DFT results

According to r²SCAN+U, BaTi3(BO3)4 (space group C2) has a logarithmic volume derivative of the magnetic moment of 0.26 and an inverse volume compressibility of 135 GPa.
At the r²SCAN+rVV10 level, H14SiC4N2F6 (space group P-1) shows a ΔH_f of -1.14 eV per atom.